Simulation summary

Q: What does rev-vdW-DF2 give for PF<sub>3</sub> adsorbed on CO-precovered Ir(111) with 5.6 CO per nm² (supercell area of 1.61 nm²)?
A: The shortest bond from adsorbate P to surface Ir is 2.16 Å and the F-P bond length within the adsorbate is 1.57 Å.